{"compound": "PrNi2B2C", "space_group": "I4/mmm", "method": "r²SCAN", "shear modulus [GPa]": 75, "Young's modulus [GPa]": 197}